First-principles data

Crystal	Symmetry	Case	Theory	Remark	Result
Ru	P63/mmc	adsorbed atomic S on the (0001) surface, unreconstructed, with the A step (close-packed, with a square microfacet), on the vicinal (01-19) surface with terraces 10.5 Å wide on average, between A and B steps in turn, one S per 8.1 Å of step	RPBE on rescaled PBEsol geometries	the same calculation in r2SCAN+rVV10 missed its lab check	binding energy to the step (from its best terrace site to its best step site, positive if it gathers at steps) 0.17 eV; change in the step energy per length (on moving the S from the terrace to the step) -21 meV/Å; log10 of the ratio of its best step site's occupancy to its best terrace site's (dilute Boltzmann estimate at 25 °C) 2.9; log10 of the ratio of its best step site's occupancy to its best terrace site's (dilute Boltzmann estimate at 200 °C) 1.8; log10 of the ratio of its best step site's occupancy to its best terrace site's (dilute Boltzmann estimate at 400 °C) 1.3
Cu	Fm-3m	adsorbed atomic P on the (111) surface, unreconstructed, with the B step (close-packed, with a triangular microfacet), on the vicinal (332) surface with terraces 11.7 Å wide, one P per 7.6 Å of step	RPBE on rescaled PBEsol geometries	the same calculation in r2SCAN+rVV10 missed its lab check	binding energy to the step (from its best terrace site to its best step site, positive if it gathers at steps) 0.61 eV; change in the step energy per length (on moving the P from the terrace to the step) -78 meV/Å; log10 of the ratio of its best step site's occupancy to its best terrace site's (dilute Boltzmann estimate at 25 °C) 10.2; log10 of the ratio of its best step site's occupancy to its best terrace site's (dilute Boltzmann estimate at 200 °C) 6.5; log10 of the ratio of its best step site's occupancy to its best terrace site's (dilute Boltzmann estimate at 400 °C) 4.5
Mo	Im-3m	adsorbed P* on the (110) facet, unreconstructed, with the step along [1-11], on the vicinal (5 4 -1) surface with terraces 11.5 Å wide, one P per 8.1 Å of step	RPBE on rescaled PBEsol geometries	the same calculation in r2SCAN+rVV10 missed its lab check	binding energy to the step (from its best terrace site to its best step site, positive if it gathers at steps) 0.25 eV; change in the step energy per length (on moving the P from the terrace to the step) -30 meV/Å; log10 of the ratio of its best step site's occupancy to its best terrace site's (dilute Boltzmann estimate at 25 °C) 4.2; log10 of the ratio of its best step site's occupancy to its best terrace site's (dilute Boltzmann estimate at 200 °C) 2.6; log10 of the ratio of its best step site's occupancy to its best terrace site's (dilute Boltzmann estimate at 400 °C) 1.8
Co	Fm-3m	adsorbed N* on the (111) facet, unreconstructed, with the B step (close-packed, with a triangular microfacet), on the vicinal (332) surface with terraces 11.3 Å wide, one N per 7.3 Å of step	DFT-PBEsol	the same calculation in r2SCAN+rVV10 missed its lab check	binding energy to the step (from its best terrace site to its best step site, positive if it gathers at steps) 0.11 eV; change in the step energy per length (on moving the N from the terrace to the step) -15 meV/Å; log10 of the ratio of its best step site's occupancy to its best terrace site's (dilute Boltzmann estimate at 25 °C) 1.9; log10 of the ratio of its best step site's occupancy to its best terrace site's (dilute Boltzmann estimate at 200 °C) 1.2; log10 of the ratio of its best step site's occupancy to its best terrace site's (dilute Boltzmann estimate at 400 °C) 0.8
Al	Fm-3m	adsorbed F* on the (111) facet, unreconstructed, with the B step (close-packed, with a triangular microfacet), on the vicinal (332) surface with terraces 13.1 Å wide, one F per 8.5 Å of step	r2SCAN+rVV10 on rescaled PBEsol geometries	this method missed its lab check	binding energy to the step (from its best terrace site to its best step site, positive if it gathers at steps) 0.41 eV; change in the step energy per length (on moving the F from the terrace to the step) -49 meV/Å; log10 of the ratio of its best step site's occupancy to its best terrace site's (dilute Boltzmann estimate at 25 °C) 7.0; log10 of the ratio of its best step site's occupancy to its best terrace site's (dilute Boltzmann estimate at 200 °C) 4.4; log10 of the ratio of its best step site's occupancy to its best terrace site's (dilute Boltzmann estimate at 400 °C) 3.1
TiN	Fm-3m	adsorbed F* on the (100) facet, unreconstructed, with the step along [010], on the vicinal (501) surface with terraces 10.5 Å wide, one F per 8.4 Å of step	RPBE on rescaled PBEsol geometries	the same calculation in r2SCAN+rVV10 missed its lab check	binding energy to the step (from its best terrace site to its best step site, positive if it gathers at steps) 0.73 eV; change in the step energy per length (on moving the F from the terrace to the step) -86 meV/Å; log10 of the ratio of its best step site's occupancy to its best terrace site's (dilute Boltzmann estimate at 25 °C) 12.4; log10 of the ratio of its best step site's occupancy to its best terrace site's (dilute Boltzmann estimate at 200 °C) 7.8; log10 of the ratio of its best step site's occupancy to its best terrace site's (dilute Boltzmann estimate at 400 °C) 5.5